tetragonal Al2PdZr2 (#127); r²SCAN; density ρ 6.17 g/cm³; signed distance to the hull of all other phases (positive above) 43 meV/atom; cohesive energy 5.20 eV atom⁻¹; Fermi-level density of states 0.33 per eV per atom